With MGGAC, we obtain for the (110) face of Pt-Pd-Cu compound PtPdCu₂ (space group Fm3̄m) (6.3 Å thick film) a computed band gap of 0.00 eV. Calculations on the (100) face of Sr-Pd-Bi compound Sr₂Pd₂Bi₃ (space group C2/m) (10.6 Å thick film) with r2SCAN+SOC yield a work function of 3.09 eV.